DFT results

| formula | space group | system | method | calculated bandgap [eV] |
|---|---|---|---|---|
| vanadyl arsenate | P-1 | - | PBE+D3(BJ) | 1.42 |
| TiGeO4 | Cmmm | (010) surface plane, 6.5 Å thick film | HSEsol | 3.31 |